DFT results

CsCuBr2Cl (I4/mmm)
functional: r2SCAN+rVV10
shortest Cu–Cl bond length: 2.18 Å
shortest Cu–Br bond length: 2.38 Å
shortest Cs–Cl bond length: 3.68 Å

ZrFeSi2 (Pnma)
functional: r2SCAN meta-GGA
shortest Fe–Si bond length: 2.26 Å
shortest Zr–Si bond length: 2.72 Å

In2Ga5Al (No. 2)
functional: r2SCAN meta-GGA
shortest Ga–Al bond length: 2.65 Å
NN Ga–Ga separation: 2.68 Å
shortest In–Ga bond length: 2.89 Å

Sr2PtGe3 (No. 69)
functional: r2SCAN meta-GGA
shortest Pt–Ge bond length: 2.44 Å
shortest Sr–Ge bond length: 3.35 Å

MnTiN2 (No. 141)
functional: r2SCAN meta-GGA
shortest Mn–N bond length: 2.09 Å
shortest Ti–N bond length: 2.09 Å

C8H6BrIN2O3 (No. 2)
functional: r2SCAN+rVV10
shortest H–N bond length: 1.02 Å
shortest C–H bond length: 1.08 Å
shortest O–N bond length: 1.22 Å
shortest C–O bond length: 1.23 Å
NN C–C separation: 1.39 Å
shortest C–Br bond length: 1.88 Å

C16H36I8N4O4Pb3 (No. 2)
functional: r2SCAN+rVV10
shortest N–H bond length: 1.07 Å
shortest H–C bond length: 1.09 Å
shortest C–O bond length: 1.25 Å
shortest N–C bond length: 1.32 Å
shortest Pb–O bond length: 2.72 Å
shortest H–I bond length: 2.90 Å

MgPtAs (No. 216)
functional: r2SCAN meta-GGA
shortest Mg–Pt bond length: 2.62 Å
shortest Pt–As bond length: 2.62 Å